Ir₂Ga [P2/m]; HSE; N(E) within ~0.4 eV of EF: 0.352 states/eV per atom